Calculated properties

hybrid DFT (HSE06) run on IGZO [P2/m], Ga-vacancy pair (Ga_Zn–Vac_In), with its cations ordered, on the In site with 6 O neighbours at a mean 2.19 Å, net spin 2 μB at charge +2 and 1 μB at charge +1 (remark: the same atoms are lower as another defect) finished: generalized coordinate change ΔQ, charge states +2/+1 = 2.91 amu^½ Å, largest single-atom relaxation between charge states +2 and +1 = 0.19 angstrom
DD-r2SCAN run on monoclinic ZrO2 [P21/c], Sr on Zr's site, net spin 0 μB at charge 0 and 1 μB at charge -1, in a metastable form at charge -1 (remark: one charge is never the lowest (negative U)) finished: generalized coordinate change ΔQ, charge states 0/-1 = 7.19 amu^½ Å, largest single-atom relaxation between charge states 0 and -1 = 1.38 angstrom
hybrid DFT (HSE06) run on interstitial H near the interface of amorphous HfO2 on amorphous SiO2, 3.4 Å into the amorphous SiO2 from interface 1, bonded to 1 O at charge +1, bonded to 1 Si at charge -1 (remark: one site in one model; this method missed its lab check; includes rebonding) finished: offset ΔQ of the potential energy minima in the configuration coordinate diagram, +1/-1 = 14.9 amu^½ Å
HISS run on β-Si3N4 [P63/m], C on Si's site next to a vacancy of N, on the N site with 3 Si neighbours at a mean 1.73 Å, net spin 0 μB at charge +3 and 1 μB at charge +2 (remark: one charge is never the lowest (negative U)) finished: generalized coordinate change ΔQ, charge states +3/+2 = 3.98 amu^½ Å, largest single-atom relaxation between charge states +3 and +2 = 0.50 angstrom
DD-r2SCAN run on alpha-aluminum oxide [R-3c], Ni at an interstitial site (Ni_i), net spin 0 μB at charge 0 and 1 μB at charge -1 (remark: one charge is never the lowest (negative U)) finished: generalized coordinate change ΔQ, charge states 0/-1 = 4.18 amu^½ Å, largest single-atom relaxation between charge states 0 and -1 = 0.55 angstrom
hybrid DFT (HSE06) run on HZO [Pc], Sc dopant on a Hf site (Sc_Hf), net spin 1 μB at charge 0 and 0 μB at charge -1 (remark: the same atoms are lower as another defect) finished: generalized coordinate change ΔQ, charge states 0/-1 = 2.73 amu^½ Å, largest single-atom relaxation between charge states 0 and -1 = 0.16 angstrom
DFT (r2SCAN) run on beta-Ga2O3 [C2/m], Ti on Ga's site next to a vacancy of O, on the Ga site with 6 O neighbours at a mean 2.00 Å and the O site with 3 Ga neighbours at a mean 1.87 Å, net spin 1 μB at charge +2 and 0 μB at charge +1, in a metastable form at charge +2 (remark: one charge is never the lowest (negative U); the pair isn't bound at some charges) finished: generalized coordinate change ΔQ, charge states +2/+1 = 3.45 amu^½ Å, largest single-atom relaxation between charge states +2 and +1 = 0.25 angstrom
hybrid DFT (HSE06) run on quartz-type germania, S dopant on an O site (S_O), net spin 1 μB at charge +1 and 0 μB at charge 0 (remark: the same atoms are lower as another defect) finished: generalized coordinate change ΔQ, charge states +1/0 = 2.49 amu^½ Å, largest single-atom relaxation between charge states +1 and 0 = 0.14 angstrom
DD-r2SCAN run on zinc-blende gallium arsenide, Pd dopant on a Ga site (Pd_Ga), net spin 2 μB at charge +1 and 3 μB at charge 0 (remark: the spin is unsure) finished: generalized coordinate change ΔQ, charge states +1/0 = 1.48 amu^½ Å, largest single-atom relaxation between charge states +1 and 0 = 0.05 angstrom
DD-r2SCAN run on 4H-silicon carbide, Si-H pair (Si_C–H_i), on the hexagonal site of C, net spin 0 μB at charge +1 and 1 μB at charge 0, in a metastable form at charge +1 (remark: one charge is never the lowest (negative U)) finished: generalized coordinate change ΔQ, charge states +1/0 = 1.73 amu^½ Å, largest single-atom relaxation between charge states +1 and 0 = 1.24 angstrom
hybrid DFT (HSE06) run on interstitial H near the interface of non-crystalline SiO2 on β-Ga2O3(010), 5.3 Å into the β-Ga2O3 from interface 2, bonded to 1 O at charge +1, bonded to 1 O at charge -1 (remark: one site in one model; the H stays a proton, with its electrons on the stack's own atoms; this method missed its lab check; includes rebonding) finished: offset ΔQ of the potential energy minima in the configuration coordinate diagram, +1/-1 = 11.1 amu^½ Å
hybrid DFT (HSE06) run on extra O atom at an interstitial site near the amorphous HfO2/amorphous Al2O3 interface, 4.9 Å into the amorphous Al2O3 from interface 1, bonded to 2 Al + 1 O at charge 0, bonded to 3 Al at charge -2 (remark: one site in one model; the defect moves or rebonds away from this site; not converged with the cell's size; its depth differs with its charge; this method missed its lab check; includes rebonding) finished: offset ΔQ of the potential energy minima in the configuration coordinate diagram, 0/-2 = 17.6 amu^½ Å
DD-r2SCAN run on hafnia [Pca21], W dopant on a Hf site (W_Hf), net spin 1 μB at charge -5 and 0 μB at charge -6 (remark: one charge is never the lowest (negative U); the same atoms are lower as another defect; an unsure charge correction) finished: generalized coordinate change ΔQ, charge states -5/-6 = 7.28 amu^½ Å, largest single-atom relaxation between charge states -5 and -6 = 0.45 angstrom
DD-r2SCAN run on wurtzite GaN [P63mc], Fe on Ga's site next to interstitial H, net spin 5 μB at charge +1 and 4 μB at charge 0, in a metastable form at charge +1 finished: generalized coordinate change ΔQ, charge states +1/0 = 4.25 amu^½ Å, largest single-atom relaxation between charge states +1 and 0 = 1.04 angstrom
hybrid DFT (HSE06) run on Ge-on-Ga substitutional defect near the amorphous Al2O3/amorphous InGa3Zn2O8 heterointerface, 0.6 Å into the amorphous InGa3Zn2O8 from interface 1, at a site bonded to 4 O (remark: one site in one model; one charge is only metastable; the glass itself may hold the carrier; this method missed its lab check; includes rebonding) finished: offset ΔQ of the potential energy minima in the configuration coordinate diagram, +1/-1 = 12.9 amu^½ Å
HSE06+D3(BJ) run on O vacancy near the a-Al2O3/monolayer-WSe2 interface, 4.9 Å into the amorphous Al2O3 from interface 2, at a site bonded to 3 Al (remark: one site in one model; one charge is only metastable; not converged with the cell's size; a lower structure may be missing; this method missed its lab check; includes rebonding) finished: offset ΔQ of the potential energy minima in the configuration coordinate diagram, +2/+1 = 13.8 amu^½ Å